Simulation summary

PBEsol+DMFT predicts that TiSHCl in R3m has a largest lasting moment of a d shell in the paramagnet of 0.041 μB and a largest instantaneous moment of a d shell of 1.491 μB.